Formula  Theory  Remark  Segregation energy from the same defect in bulk IrAl (negative if bound) [eV]
diffusion of the pair of substitutional Cu and a vacancy on Al sites along the Σ5 (310)[001] symmetric tilt grain boundary in CsCl-type IrAl  PBEsol  not checked against measurements  0.43